DFT results

v2-sregTM run on Ir2In3 (0001) surface (No. 164), thickness t = 5.5 Å (remark: doubtful) finished: DOS within ~0.2 eV of EF = 0.733 states/eV per atom